Computed values

Formula; Symmetry; System; Method; Result
As2MgSi; R-3m; +2% biaxial strain in the (0001) plane; WC; "density of states within about 0.2 eV of the Fermi level 0.469 states/eV per atom; mean Fermi velocity 5.882 10⁵ m/s"
Ag7In3; P3m1; -0.8% uniaxial strain along [0001]; LDA (VWN); density of states within about 0.2 eV of the Fermi level 0.352 states/eV per atom
TiReS4; P-6m2; -; PBEsol+D3(BJ)-ATM; "density of states within about 0.2 eV of the Fermi level 0.706 states/eV per atom; spin polarisation near the Fermi level 20.49 %; largest spin moment on one atom 0.251 μB"
AlN3P2; Fmm2; -; DFT (LDA); density of states within about 0.2 eV of the Fermi level 0.154 states/eV per atom